DFT results

## hydroxyl-covered (0001) face of alpha-Al2O3 bearing 15.3 bridged OH groups per square nanometre, O atom (in C6H14O3V; bonded to C and V; accepting an H bond from O; one of 2 alike) of the adsorbed product of the step O-H* + VO(OiPr)3 → O-VO(OiPr)2* + iPrOH, coverage 0.73 per nm²
PBEsol ΔSCF on r2SCAN+rVV10 geometries results
remark: its lab check passed, but had no case like this; the product may have lower forms
core-level O 1s binding energy (from the vacuum level of the adsorbate-free surface, calibrated to one measured line): 536.08 eV
core-level O 1s binding-energy shift (relative to the substrate's own line): 1.74 eV